{"formula": "CoFe2Pd", "sg": "Cmmm, #65", "case": "(001) plane strained biaxially by +0.5%", "xc": "r2SCAN", "net magnetic moment μ [Bohr magnetons per atom]": 1.99}
{"formula": "Ge3Mg2O6Zn", "sg": "Pm, #6", "xc": "HSE06", "calculated energy band gap [eV]": 2.02}